Calculated properties

| crystal | space group | system | method | remark | result |
|---|---|---|---|---|---|
| the gas-phase dissociation dmap → (CH3)2NCH2CHCH3 + O | - | parent molecule: 1-dimethylamino-2-propoxyl radical | CCSD(T)//ωB97X-D3(BJ) | not checked against measurements | energy required to break the bond at T = 0 K 3.95 eV |
| dissociation of adsorbed Ru(cyclo[CCHCHCHCH]) into Ru* and cyclo[CCHCHCHCH]* on Ru(10-11) | - | - | RPBE//rev-vdW-DF2 | this method puts whole depositions too far uphill | reaction energy for separately adsorbed reactants and products 0.01 eV |
| ferroelectric LiNbO3 | R3c, No. 161 | indium replacing niobium | DD-RSH-CAM | a charge may not be stable | double acceptor level (-/2-) above Ev 2.25 eV; double acceptor level (-/2-) below Ec 4.04 eV; triple acceptor level (2-/3-) above Ev 5.74 eV; triple acceptor level (2-/3-) below Ec 0.55 eV |
| dissociation of BHN(C(CH3)(NCH3))(CH3)* into BN(C(CH3)(NCH3))(CH3)* and H* on Ni(111) | - | - | r2SCAN+rVV10//rev-vdW-DF2 | the same calculation in rev-vdW-DF2 missed its lab check | activation energy from the adsorbed reactant 0.13 eV |
| non-crystalline Ga-Zn oxide of metal composition Ga:Zn = 1:5 | - | O atom (neighbours Ga at 1.84 Å (which has 3 O), Zn at 1.98 Å (4 O), Zn at 2.01 Å (4 O), Zn at 2.26 Å (5 O); 2.86 Å from the defect) at an O vacancy (charge 0; the missing O was bonded to 2 Ga and 1 Zn; nearest metals Ga at 1.4 Å, Ga at 1.6 Å, Zn at 1.7 Å, Zn at 3.3 Å and Zn at 3.4 Å) | r²SCAN | such values missed their lab check; a learned potential made the glass | C_Q (e²qQ/h) of ¹⁷O 3.55 MHz; quadrupolar asymmetry parameter ηQ 0.21 |
| dissociative ionization of gaseous CHF2CH2 to CHF2⁺ + CH2 + 2e⁻ by electron impact | - | parent molecule: 2,2-difluoroethyl radical | ωB97M-V//ωB97X-D3(BJ) | not checked against measurements | thermodynamic energy threshold E_thr at 0 K 13.01 eV |
| cleavage of the Ge–Si bond by aqueous F⁻ in the GeH(SiH3)(OH)-SiH3 cluster model of SiGe | - | microsolvated by 3 additional H2O, c(etchant) = 1 mol/L, direct path without an adduct | PBE0-D3(BJ)/SMD//B3LYP-D4 | this method missed its lab check; the change with temperature is unreliable; ωB97M-V's barriers for Ge and SiGe are far above those from measured etch rates | per-bond log10 TST rate (rate in s⁻¹) for 1 M etchant at T = 80 °C -9.2 |
| La_Hf in the TiN(001)/a-HfO2/TiN(001) stack with 5.2 excess O per nm² | - | distance to the outermost electrode plane 9.5 Å, interface 2, in am-HfO2, coordination 7 O, sheet density 8.6×10¹³ cm⁻² | HSE | one site in one model; includes a wider rearrangement of the stack; a hybrid's energy for a metal is a doubtful reference; not checked against measurements | energy to form the defect with electrons exchanged at the electrode Fermi level and atoms with dhcp lanthanum and hcp hafnium 0.74 eV |
| diamond cubic Si | - | iron–indium complex (Fe_i–In_Si), charge 0, spin 3/2, about C2v symmetry, nucleus: Si with 4 Si at 2.34 to 2.36 Å, 4.57 Å from the atom with the most spin, mean of 4 alike | PBEsol on HSE06 geometries | the isotropic part lacks core polarization | A_iso(²⁹Si) -5.07 MHz; silicon-29 dipolar hyperfine coupling constant (A∥ − A_iso)/2 -0.91 MHz |
| MgO | Fm-3m | Al on Mg's site, in its lowest form at each charge | DD-r2SCAN | not checked against measurements | relaxation volume at charge +1, Fermi level at the top of the valence band -3.4 Å^3; V_rel (q = +1, EF = CBM) 7.0 Å^3; slope of defect formation energy vs. (001) biaxial tensile strain, charge state +1, Fermi level at VBM 54 meV/%; formation energy change per unit tensile strain under [110] uniaxial stress, q = +1, EF at the valence band maximum 25 meV/% |
| gaseous P(tBu) | - | name: (tert-butyl)phosphorus | ωB97X-D3(BJ) | - | energy of zero-point vibrations 3.321 eV |
| Nb | Im-3m | Ag migration by the vacancy mechanism, path: the lowest for long-range travel, on Nb's site, paired with a vacancy of Nb | r²SCAN | - | E_mig 0.65 eV |
| (211) cubic intermetallic Al3Sc surface | Pm-3m, No. 221 | outer planes as cut: Al2/AlSc/Al2/AlSc at depths of 0.0/0.8/1.7/2.5 Å | r2SCAN+rVV10//rev-vdW-DF2 | not checked against measurements | surface energy (at mid-range chemical potentials) 1.72 J m⁻² |
| gaseous SeS | - | name: selenium monosulfide | B2GP-PLYP-D3(BJ)//ωB97X-D3(BJ) | not checked against measurements | IP_vert 9.06 eV; adiabatic ionization potential 9.07 eV; vertical EA 1.54 eV; vertical detachment energy (VDE) of the anion 1.81 eV |
| Si-Si cleavage step in aqueous OH⁻ etching of the silicon beneath the native oxide (modeled with the Si(OSiH3)2(SiH3)-SiH3 cluster) | - | with 3 extra explicit water molecules and 1 M etchant, via an associative route | B3LYP-D4/C-PCM | this method missed its lab check; rough, as its top isn't a saddle | Gibbs free energy increase at 25 °C between the two points that define the ωB97M-V barrier 35.8 kJ mol⁻¹ |
| transition state of the gas-phase silylation Pt(CH3)2(cod) + Si2H6 → Pt(SiH3)(CH3)(cod) + SiH3CH3 | - | singlet path, step 1 of 2; cod: 1,5-cyclooctadiene | ωB97X-D3(BJ) | - | Si-C internuclear distance for the bond formed in going from reactants to products 2.98 angstrom; Mayer bond order of the Si–C bond formed in the reaction 0.05 |
| hydroxylated monoclinic ZrO2(-111) with 4.5 bridging OH nm⁻² | - | reaction O-H* + Ru(tmm)(CO)3 → O-Ru(CO)3(tmm·H)* (Ru(tmm)(CO)3 = tricarbonyl(trimethylenemethane)ruthenium) at a full inhibitor layer of acetic acid (bound by AcOH + OH* → C2H3O2* + H2O; 4.5 per nm²), less one molecule per cell,, 1.33 nm² slab cell, gas phase at 10 Pa | transition-state theory on HSE06-D3(BJ)//r2SCAN+rVV10 | not checked against measurements; the product can fall back, so it assumes a further step that takes 1 s; with estimated vibrations | log₁₀ of the net reaction rate per surface site (s⁻¹) at 150 °C, side reactions ignored -16.5; log₁₀ of the net reaction rate per surface site (s⁻¹) at 250 °C, side reactions ignored -15.9; log₁₀ of the net reaction rate per surface site (s⁻¹) at 350 °C, side reactions ignored -15.5 |
| tetragonal SrZn2Ge2 (strontium zinc germanide) | I4/mmm, No. 139 | at the r2SCAN equilibrium geometry | PBEsol + Boltzmann transport with a constant mean free path | the same calculation in r2SCAN missed its lab check | normal Hall coefficient at 295 K (low field along a, negative for n-type conduction) 6.21 ×10⁻¹⁰ m³/C; RH (ordinary, B → 0, B ∥ c, T = 295 K, negative if electron-like) -1.25 ×10⁻¹⁰ m³/C; 295 K ordinary Hall coeff. (low field, avg. over directions, − for electrons, + for holes) 3.72 ×10⁻¹⁰ m³/C |
| gas-phase reaction Al(hfac)3 + H2O → Al(OH)(hfac)2 + Hhfac | - | hfac: hexafluoroacetylacetonato | PBE0-D3(BJ) | not checked against measurements | enthalpy of reaction at 298 K 101.7 kJ mol⁻¹; molar reaction entropy Δ_rS_m at 298 K and 1 bar 77 J/(mol K) |
| gas-phase dissociative electron attachment e⁻ + Al(OMe)3 → Al(OMe)2⁻ + OCH3 | - | - | r2SCAN-D4//ωB97X-D3(BJ) | not checked against measurements | thermodynamic energy threshold E_thr at 0 K 3.25 eV |
| (2×1)-reconstructed Si0.5Ge0.5(100) surface with every dimer atom capped by a single Cl | - | recoil ejection of GeCl from the surface, kick along the outward normal to the group GeCl as a whole, which has 1 Ge-Ge and 2 Ge-Si bonds to the surface and whose Ge lies 2.07 Å below the highest atom, 1.22 nm² cell at 0 K, one trajectory after a recoil of 7.664 eV | r2SCAN molecular dynamics | - | potential energy gain after 156.27 fs 5.57 eV; potential energy gain after 192.04 fs 5.77 eV |
| the aqueous conversion of [Pb(C2H3O2)(H2O)3]⁺ (square pyramidal, singlet, ligand bound by 2 carboxyl O) to [Pb(C2H3O2)(H2O)4]⁺ (square pyramidal, singlet, ligand bound by 1 carboxyl O) | - | balanced by liquid water; ligand, in any protonation state: acetate | ωB97M-V/SMD//B3LYP-D4 with 12 explicit outer waters and a learned potential's vibrations | not checked against measurements; unsure by about 10 kJ/mol | standard free energy change ΔG° at 25 °C 16.0 kJ mol⁻¹ |
| a Ge dangling bond (backed by three Ge) near the interface of Al2O3 on Ge(001) | - | 0.7 Å into the Ge from interface 1, the upper (001) face of Ge against Al2O3, total charge +1, reaction: among the atoms of Ge-H + H in a bond of the channel, a step that breaks Ge-Ge, Ge-H, Ge-O and Ge-H and forms Ge-Ge, Ge-O and O-H | HSE06 + transition-state theory with a kT/h prefactor | one path at one site in one model; a more direct path may be much lower; an end point may not be fully relaxed; more than one step, with one saddle converged; the path dips below its end; not checked against measurements | log10 kr (s⁻¹, ZPE-corrected, T = 125 °C) -8.8; log10 kr (s⁻¹, ZPE-corrected, T = 400 °C) 0.3 |
| Si–Si bond breaking by F⁻ attack on SiH(SiH3)(OH)-SiH3 in water (cluster model for Si) | - | with 3 extra explicit water molecules and 1 M etchant, via an associative route | ωB97M-V/SMD//B3LYP-D4 | this method missed its lab check; rough, as its top isn't a saddle | Gibbs free energy of activation ΔG‡ at 25 °C for the greatest climb from the reactants or any previously reached minimum 54.7 kJ mol⁻¹; per-bond log10 TST rate (rate in s⁻¹) for 1 M etchant at T = 25 °C 3.2; per-bond log_10(k_TST/L mol⁻¹ s⁻¹) at 25 °C in the dilute limit 3.2 |